Computed values

According to DFT (PBEsol), HfMn2Ta (P4/mmm) (remark: doubtful: it relaxed to a cell whose proportions differ from the given one's by over 8%) has a N(E) within ~0.4 eV of EF of 0.855 states/eV per atom, a spin polarisation near the Fermi level of -14.96 % and a maximum spin magnetic moment on a single atom of 0.245 Bohr magnetons.